Compound & Symmetry & System & Functional & Remark & Result \\
\hline
clean W(110) surface & - & tetrakis(ethylmethylamido)hafnium adsorbed on a full inhibitor layer of butylphosphonic acid (bound by BuPO3H2 → PC4H10O3* + ½ H2; 5.4 per nm²), 1.48 nm² cell, gas at 10 Pa & transition-state theory on optB88-vdW//r2SCAN+rVV10 & not checked against measurements; with estimated vibrations & log₁₀ of the equilibrium fractional surface coverage of the undissociated molecule at 250 °C, reactions excluded -7.9 \\
formation of [SnF2(H2O)] from [SnF(H2O)3]⁺ and F⁻ in aqueous solution with release of 2 H2O & - & - & ωB97M-V/SMD//B3LYP-D4 with no outer waters & this method missed its lab check; the method's mean absolute error on like measurements is 8.1 log units & log₁₀ K_bind (25 °C) 19.6; ΔG°_rxn(25 °C) -112.1 kJ/mol \\
zinc-blende InAs & F-43m & B dopant on an In site, neutral & DFT-HSE06 & - & isotropic on-site force constant of B 8.6 eV/Å² \\
appearance of O⁺ from gaseous NbO(OH)3 under electron impact (co-products: Nb(OH)3 + 2 e⁻) & - & - & CCSD(T)//ωB97X-D3(BJ) & not checked against measurements; a ground state's spin is unsure & 0 K thermochemical limit for the reaction 21.41 eV \\